Computed values

With r2SCAN meta-GGA, we obtain for a free-standing 0.72 nm thick (110) film of Al-Sc compound Al<sub>3</sub>Sc (space group Pm-3m) (conduction along [001] at 300 K, ordered array of 4.2 chlorine adatoms per nm² on the upper face of 5 atomic layers ending in aluminum on both sides) (remark: not checked against measurements) a ballistic Landauer conductance per width of 6.04 G₀/nm, a conductance per unit cross-section in the ballistic limit of 0.648 ×10¹⁵ S/m², a (G<sub>bal</sub>/A)/(G<sub>bal</sub>/A)_bulk of 1.11, a bulk-normalized conductivity (CRTA, same τ as bulk) of 0.824 and a ballistic conductance relative to the clean film along the same crystal direction of 0.819. Calculations on a free-standing 1.45 nm thick (111) film of Cu (space group Fm-3m) (7-layer slab at 300 K, current in the [10-1] direction) with RPBE on rescaled r2SCAN geometries (remark: not checked against measurements) yield a ballistic conductance per width G/W at -0.2 eV relative to the Fermi level of 21.1 G₀/nm, a ballistic conductance per width G/W at -0.1 eV relative to the Fermi level of 21.5 G₀/nm, a ballistic conductance per width G/W at +0.1 eV relative to the Fermi level of 22.2 G₀/nm and a ballistic conductance per width G/W at +0.2 eV relative to the Fermi level of 22.2 G₀/nm. Calculations on a free-standing 2.19 nm thick (100) film of PtAl (space group P213) (18 atomic layers, both faces Al/Pt-terminated and cut 0.92 Å above the next Al/Pt layer, 300 K, current along the more conductive in-plane <100> axis) with PBEsol on rescaled r2SCAN geometries (remark: not checked against measurements) yield a ballistic Landauer conductance per width of 5.60 G₀/nm, a conductance per unit cross-section in the ballistic limit of 0.198 ×10¹⁵ S/m², a (G<sub>bal</sub>/A)/(G<sub>bal</sub>/A)_bulk of 0.950 and a bulk-normalized conductivity (CRTA, same τ as bulk) of 0.979. Calculations on a free-standing 0.47 nm thick (111) film of Ag (space group Fm-3m) (2-layer slab at 300 K, current in the [1-21] direction) with RPBE on rescaled r2SCAN geometries (remark: not checked against measurements) yield a ballistic Landauer conductance per width of 5.57 G₀/nm, a conductance per unit cross-section in the ballistic limit of 0.888 ×10¹⁵ S/m², a (G<sub>bal</sub>/A)/(G<sub>bal</sub>/A)_bulk of 1.07 and a bulk-normalized conductivity (CRTA, same τ as bulk) of 1.04. Calculations on a free-standing 0.75 nm thick (111) film of Mo-Al compound Mo<sub>3</sub>Al (space group Pm-3n) (thickness 11 atomic layers, two Al-terminated surfaces, T = 300 K, I ∥ [1-21]) with PBEsol + non-self-consistent spin-orbit coupling on rescaled r2SCAN geometries (remark: not checked against measurements) yield a ballistic Landauer conductance per width of 2.21 G₀/nm, a conductance per unit cross-section in the ballistic limit of 0.230 ×10¹⁵ S/m², a (G<sub>bal</sub>/A)/(G<sub>bal</sub>/A)_bulk of 0.457 and a bulk-normalized conductivity (CRTA, same τ as bulk) of 0.109. Calculations on a free-standing 0.88 nm thick (100) film of CoSi (cobalt silicide) (space group P2<sub>1</sub>3) (thickness: 16 atomic layers, termination on both faces: Co/Si cut 0.87 Å above the next Co/Si layer, temperature: 300 K, current direction: less conductive in-plane <100>) with PBEsol on rescaled r2SCAN geometries (remark: not checked against measurements; functionals differ widely on its moments) yield a ballistic Landauer conductance per width of 4.53 G₀/nm, a conductance per unit cross-section in the ballistic limit of 0.400 ×10¹⁵ S/m², a (G<sub>bal</sub>/A)/(G<sub>bal</sub>/A)_bulk of 5.29 and a bulk-normalized conductivity (CRTA, same τ as bulk) of 4.11. Calculations on a free-standing 0.63 nm thick (110) film of Rh-Al compound RhAl (space group Pm-3m) (slab of 3 atomic layers, ordered F adlayer (8 atoms/nm²) on the top surface, 300 K, transport along [1-10]) with r2SCAN meta-GGA (remark: not checked against measurements) yield a ballistic Landauer conductance per width of 3.04 G₀/nm, a conductance per unit cross-section in the ballistic limit of 0.373 ×10¹⁵ S/m², a (G<sub>bal</sub>/A)/(G<sub>bal</sub>/A)_bulk of 0.907, a bulk-normalized conductivity (CRTA, same τ as bulk) of 0.696 and a ballistic conductance relative to the clean film along the same crystal direction of 0.575. Calculations on a free-standing 0.67 nm thick (111) film of Ir (space group Fm-3m) (3 atomic layers, 300 K, current along [10-1]) with RPBE on rescaled r2SCAN geometries (remark: not checked against measurements) yield a ballistic conductance per width G/W at -0.2 eV relative to the Fermi level of 18.7 G₀/nm, a ballistic conductance per width G/W at -0.1 eV relative to the Fermi level of 18.3 G₀/nm, a ballistic conductance per width G/W at +0.1 eV relative to the Fermi level of 17.7 G₀/nm and a ballistic conductance per width G/W at +0.2 eV relative to the Fermi level of 17.4 G₀/nm. Calculations on a free-standing 0.69 nm thick (100) film of Co (space group Fm-3m) (4-layer slab at 300 K, current in the [011] direction) with RPBE on rescaled PBEsol geometries (remark: not checked against measurements; a lower magnetic state may have been missed) yield a ballistic conductance per width G/W at -0.2 eV relative to the Fermi level of 12.8 G₀/nm, a ballistic conductance per width G/W at -0.1 eV relative to the Fermi level of 13.5 G₀/nm, a ballistic conductance per width G/W at +0.1 eV relative to the Fermi level of 13.7 G₀/nm and a ballistic conductance per width G/W at +0.2 eV relative to the Fermi level of 14.1 G₀/nm. With RPBE on rescaled r2SCAN geometries, we obtain for a free-standing 1.08 nm thick (111) film of RhSi (rhodium silicide) (space group P2<sub>1</sub>3) (asymmetric slab of 16 atomic layers, Rh-terminated top surface cut 0.81 Å above the next Si layer, T = 300 K, transport along [1-21]) (remark: not checked against measurements) a ballistic conductance per width G/W at -0.2 eV relative to the Fermi level of 2.85 G₀/nm, a ballistic conductance per width G/W at -0.1 eV relative to the Fermi level of 3.14 G₀/nm, a ballistic conductance per width G/W at +0.1 eV relative to the Fermi level of 1.78 G₀/nm and a ballistic conductance per width G/W at +0.2 eV relative to the Fermi level of 1.14 G₀/nm. With PBEsol on rescaled r2SCAN geometries, we obtain for a free-standing 0.55 nm thick (100) film of IrSi (iridium silicide) (space group Pnma) (atomic layers: 6, termination: Si on Ir (both faces), unrelaxed first interlayer spacing: 1.00 Å, temperature: 300 K, current direction: [010]) (remark: not checked against measurements) a ballistic conductance per width G/W at -0.2 eV relative to the Fermi level of 5.60 G₀/nm, a ballistic conductance per width G/W at -0.1 eV relative to the Fermi level of 5.22 G₀/nm, a ballistic conductance per width G/W at +0.1 eV relative to the Fermi level of 2.38 G₀/nm and a ballistic conductance per width G/W at +0.2 eV relative to the Fermi level of 3.45 G₀/nm. With r2SCAN meta-GGA, we obtain for a free-standing 1.12 nm thick (111) film of Ru-Al compound RuAl (space group Pm-3m) (conduction along [10-1] at 300 K, ordered array of 6.5 nitrogen adatoms per nm² on the upper face of 13 atomic layers ending in aluminum on both sides) (remark: not checked against measurements; the adsorbed layer is unstable against desorbing as molecules) a ballistic conductance per width G/W at -0.2 eV relative to the Fermi level of 10.4 G₀/nm, a ballistic conductance per width G/W at -0.1 eV relative to the Fermi level of 9.22 G₀/nm, a ballistic conductance per width G/W at +0.1 eV relative to the Fermi level of 7.94 G₀/nm and a ballistic conductance per width G/W at +0.2 eV relative to the Fermi level of 6.26 G₀/nm. Calculations on a free-standing 2.92 nm thick (110) film of W (space group Im-3m) (13-layer slab at 300 K, current in the [1-1-1] direction) with PBEsol on rescaled r2SCAN geometries (remark: not checked against measurements) yield a ballistic conductance per width G/W at -0.2 eV relative to the Fermi level of 35.2 G₀/nm, a ballistic conductance per width G/W at -0.1 eV relative to the Fermi level of 35.9 G₀/nm, a ballistic conductance per width G/W at +0.1 eV relative to the Fermi level of 41.9 G₀/nm and a ballistic conductance per width G/W at +0.2 eV relative to the Fermi level of 45.0 G₀/nm. With RPBE on rescaled r2SCAN geometries, we obtain for a free-standing 0.8 nm thick (0001) film of MoP (molybdenum phosphide) (space group P-6m2) (conduction along [11-20] at 300 K, ordered array of 5.5 chlorine adatoms per nm² on the upper face of 5 atomic layers ending in molybdenum on both sides) (remark: not checked against measurements; the adsorbed atoms are so close that they probably repel and overlap) a ballistic conductance per width G/W at -0.2 eV relative to the Fermi level of 8.45 G₀/nm, a ballistic conductance per width G/W at -0.1 eV relative to the Fermi level of 8.05 G₀/nm, a ballistic conductance per width G/W at +0.1 eV relative to the Fermi level of 5.54 G₀/nm and a ballistic conductance per width G/W at +0.2 eV relative to the Fermi level of 5.23 G₀/nm. Calculations on a free-standing 1.07 nm thick (001) film of TiSi<sub>2</sub> (titanium silicide) (space group Fddd) (short axis a, long axis c, 5 layers of atoms, ordered N adsorption on the top surface only, areal density 5.1 at./nm², temperature 300 K, transport direction [100]) with r2SCAN meta-GGA (remark: not checked against measurements) yield a ballistic conductance per width G/W at -0.2 eV relative to the Fermi level of 6.18 G₀/nm, a ballistic conductance per width G/W at -0.1 eV relative to the Fermi level of 5.08 G₀/nm, a ballistic conductance per width G/W at +0.1 eV relative to the Fermi level of 6.67 G₀/nm and a ballistic conductance per width G/W at +0.2 eV relative to the Fermi level of 7.46 G₀/nm. Calculations on a free-standing 0.85 nm thick (0001) film of Ru (space group P63/mmc) (4 atomic layers, 300 K, current along [11-20]) with PBEsol + non-self-consistent spin-orbit coupling on rescaled r2SCAN geometries (remark: not checked against measurements) yield a ballistic Landauer conductance per width of 19.8 G₀/nm, a conductance per unit cross-section in the ballistic limit of 1.81 ×10¹⁵ S/m², a (G<sub>bal</sub>/A)/(G<sub>bal</sub>/A)_bulk of 1.24 and a bulk-normalized conductivity (CRTA, same τ as bulk) of 0.984. Calculations on a free-standing 1.14 nm thick (100) film of Rh (space group Fm-3m) (slab of 6 atomic layers, ordered O adlayer (6.9 atoms/nm²) on the top surface, 300 K, transport along [011]) with r2SCAN meta-GGA (remark: not checked against measurements) yield a ballistic conductance per width G/W at -0.2 eV relative to the Fermi level of 19.9 G₀/nm, a ballistic conductance per width G/W at -0.1 eV relative to the Fermi level of 19.8 G₀/nm, a ballistic conductance per width G/W at +0.1 eV relative to the Fermi level of 18.7 G₀/nm and a ballistic conductance per width G/W at +0.2 eV relative to the Fermi level of 19.5 G₀/nm. Calculations on a free-standing 3.06 nm thick (111) film of Ni-Al compound NiAl (space group Pm-3m) (thickness 37 atomic layers, two Al-terminated surfaces, T = 300 K, I ∥ [10-1]) with PBEsol on rescaled r2SCAN geometries (remark: not checked against measurements) yield a ballistic Landauer conductance per width of 28.2 G₀/nm, a conductance per unit cross-section in the ballistic limit of 0.716 ×10¹⁵ S/m², a (G<sub>bal</sub>/A)/(G<sub>bal</sub>/A)_bulk of 0.694 and a bulk-normalized conductivity (CRTA, same τ as bulk) of 0.598. Calculations on a free-standing 1.91 nm thick (111) film of Au (space group Fm-3m) (8 atomic layers, 300 K, current along [10-1]) with PBEsol on rescaled r2SCAN geometries (remark: not checked against measurements) yield a ballistic conductance per width G/W at -0.2 eV relative to the Fermi level of 21.9 G₀/nm, a ballistic conductance per width G/W at -0.1 eV relative to the Fermi level of 22.3 G₀/nm, a ballistic conductance per width G/W at +0.1 eV relative to the Fermi level of 23.1 G₀/nm and a ballistic conductance per width G/W at +0.2 eV relative to the Fermi level of 23.2 G₀/nm. With RPBE on rescaled r2SCAN geometries, we obtain for a free-standing 1.84 nm thick (110) film of Cu-Al compound CuAl<sub>2</sub> (space group I4/mcm) (17-layer slab, Al-terminated on both sides, outermost Al–Al interlayer spacing 1.35 Å before relaxation, transport along [001] at 300 K) (remark: not checked against measurements) a ballistic conductance per width G/W at -0.2 eV relative to the Fermi level of 21.0 G₀/nm, a ballistic conductance per width G/W at -0.1 eV relative to the Fermi level of 21.6 G₀/nm, a ballistic conductance per width G/W at +0.1 eV relative to the Fermi level of 21.3 G₀/nm and a ballistic conductance per width G/W at +0.2 eV relative to the Fermi level of 20.0 G₀/nm. Calculations on a free-standing 1.13 nm thick (111) film of Pt (space group Fm-3m) (5-layer slab at 300 K, current in the [1-21] direction) with DFT (PBEsol) (remark: not checked against measurements) yield a ballistic conductance per width G/W at -0.2 eV relative to the Fermi level of 26.9 G₀/nm, a ballistic conductance per width G/W at -0.1 eV relative to the Fermi level of 28.2 G₀/nm, a ballistic conductance per width G/W at +0.1 eV relative to the Fermi level of 22.1 G₀/nm and a ballistic conductance per width G/W at +0.2 eV relative to the Fermi level of 18.8 G₀/nm. With r2SCAN meta-GGA, we obtain for a free-standing 0.7 nm thick (110) film of Ta (space group Im-3m) (3-layer slab at 300 K, current in the [1-1-1] direction) (remark: not checked against measurements) a ballistic conductance per width G/W at -0.2 eV relative to the Fermi level of 12.7 G₀/nm, a ballistic conductance per width G/W at -0.1 eV relative to the Fermi level of 12.4 G₀/nm, a ballistic conductance per width G/W at +0.1 eV relative to the Fermi level of 13.3 G₀/nm and a ballistic conductance per width G/W at +0.2 eV relative to the Fermi level of 13.4 G₀/nm. Calculations on a free-standing 1.36 nm thick (110) film of WSi<sub>2</sub> (tungsten silicide) (space group I4/mmm) (6-layer slab at 300 K, current in the [1-1-1] direction) with r2SCAN meta-GGA (remark: not checked against measurements) yield a ballistic Landauer conductance per width of 7.12 G₀/nm, a conductance per unit cross-section in the ballistic limit of 0.404 ×10¹⁵ S/m², a (G<sub>bal</sub>/A)/(G<sub>bal</sub>/A)_bulk of 2.65 and a bulk-normalized conductivity (CRTA, same τ as bulk) of 1.18. With r2SCAN meta-GGA, we obtain for a free-standing 2.45 nm thick (111) film of CoSi<sub>2</sub> (cobalt silicide) (space group Fm-3m) (atomic layers: 24, termination: Si on Co (both faces), unrelaxed first interlayer spacing: 0.77 Å, temperature: 300 K, current direction: [10-1]) (remark: not checked against measurements) a ballistic conductance per width G/W at -0.2 eV relative to the Fermi level of 26.1 G₀/nm, a ballistic conductance per width G/W at -0.1 eV relative to the Fermi level of 24.4 G₀/nm, a ballistic conductance per width G/W at +0.1 eV relative to the Fermi level of 23.2 G₀/nm and a ballistic conductance per width G/W at +0.2 eV relative to the Fermi level of 20.9 G₀/nm. With PBEsol on rescaled r2SCAN geometries, we obtain for a free-standing 1.25 nm thick (001) film of TiSi (titanium silicide) (space group Pnma) (atomic layers: 20, termination: Si/Ti on both faces, cut 1.13 Å above the next Si/Ti layer, temperature: 300 K, transport direction: [010]) (remark: not checked against measurements) a ballistic conductance per width G/W at -0.2 eV relative to the Fermi level of 6.55 G₀/nm, a ballistic conductance per width G/W at -0.1 eV relative to the Fermi level of 5.93 G₀/nm, a ballistic conductance per width G/W at +0.1 eV relative to the Fermi level of 5.09 G₀/nm and a ballistic conductance per width G/W at +0.2 eV relative to the Fermi level of 4.97 G₀/nm. With RPBE on rescaled r2SCAN geometries, we obtain for a free-standing 1.15 nm thick (111) film of Al (space group Fm-3m) (slab of 5 atomic layers, ordered O adlayer (7.3 atoms/nm²) on the top surface, 300 K, transport along [10-1]) (remark: not checked against measurements) a ballistic conductance per width G/W at -0.2 eV relative to the Fermi level of 12.7 G₀/nm, a ballistic conductance per width G/W at -0.1 eV relative to the Fermi level of 12.7 G₀/nm, a ballistic conductance per width G/W at +0.1 eV relative to the Fermi level of 13.3 G₀/nm and a ballistic conductance per width G/W at +0.2 eV relative to the Fermi level of 13.4 G₀/nm. With r2SCAN meta-GGA, we obtain for a free-standing 1.06 nm thick (100) film of TiN (space group Fm-3m) (5 atomic layers, 300 K, current along [011]) (remark: not checked against measurements) a ballistic conductance per width G/W at -0.2 eV relative to the Fermi level of 16.3 G₀/nm, a ballistic conductance per width G/W at -0.1 eV relative to the Fermi level of 17.0 G₀/nm, a ballistic conductance per width G/W at +0.1 eV relative to the Fermi level of 17.6 G₀/nm and a ballistic conductance per width G/W at +0.2 eV relative to the Fermi level of 17.6 G₀/nm. With r2SCAN meta-GGA, we obtain for a free-standing 1.16 nm thick (100) film of TaP (space group I41md) (7 atomic layers, 300 K, current along [010]) (remark: not checked against measurements; magnetic here, unlike the bulk, perhaps spuriously) a ballistic conductance per width G/W at -0.2 eV relative to the Fermi level of 4.74 G₀/nm, a ballistic conductance per width G/W at -0.1 eV relative to the Fermi level of 4.71 G₀/nm, a ballistic conductance per width G/W at +0.1 eV relative to the Fermi level of 3.17 G₀/nm and a ballistic conductance per width G/W at +0.2 eV relative to the Fermi level of 3.37 G₀/nm. With r2SCAN meta-GGA, we obtain for a free-standing 0.44 nm thick (0001) film of TaSi<sub>2</sub> (tantalum silicide) (space group P6<sub>2</sub>22) (2-layer slab at 300 K, current in the [11-20] direction) (remark: not checked against measurements) a ballistic Landauer conductance per width of 3.98 G₀/nm, a conductance per unit cross-section in the ballistic limit of 0.706 ×10¹⁵ S/m², a (G<sub>bal</sub>/A)/(G<sub>bal</sub>/A)_bulk of 1.89 and a bulk-normalized conductivity (CRTA, same τ as bulk) of 2.23. Calculations on a free-standing 1.28 nm thick (0001) film of WC (space group P-6m2) (9 atomic layers, both faces W-terminated, 300 K, current along [11-20]) with r2SCAN meta-GGA (remark: not checked against measurements) yield a ballistic conductance per width G/W at -0.2 eV relative to the Fermi level of 7.37 G₀/nm, a ballistic conductance per width G/W at -0.1 eV relative to the Fermi level of 7.08 G₀/nm, a ballistic conductance per width G/W at +0.1 eV relative to the Fermi level of 5.79 G₀/nm and a ballistic conductance per width G/W at +0.2 eV relative to the Fermi level of 5.27 G₀/nm. With RPBE on rescaled r2SCAN geometries, we obtain for a free-standing 1.13 nm thick (112) film of NbAs (niobium arsenide) (space group I4<sub>1</sub>md) (10-atomic-layer slab, asymmetrically terminated, topmost layer Nb, 300 K, J ∥ [1-10]) (remark: not checked against measurements; functionals differ widely on its moments) a ballistic conductance per width G/W at -0.2 eV relative to the Fermi level of 1.48 G₀/nm, a ballistic conductance per width G/W at -0.1 eV relative to the Fermi level of 1.88 G₀/nm, a ballistic conductance per width G/W at +0.1 eV relative to the Fermi level of 2.26 G₀/nm and a ballistic conductance per width G/W at +0.2 eV relative to the Fermi level of 2.88 G₀/nm. Calculations on a free-standing 0.78 nm thick (111) film of Ir-Al compound IrAl (space group Pm-3m) (thickness 9 atomic layers, two Al-terminated surfaces, T = 300 K, I ∥ [10-1]) with r2SCAN meta-GGA (remark: not checked against measurements) yield a ballistic conductance per width G/W at -0.2 eV relative to the Fermi level of 6.99 G₀/nm, a ballistic conductance per width G/W at -0.1 eV relative to the Fermi level of 6.69 G₀/nm, a ballistic conductance per width G/W at +0.1 eV relative to the Fermi level of 5.96 G₀/nm and a ballistic conductance per width G/W at +0.2 eV relative to the Fermi level of 6.01 G₀/nm.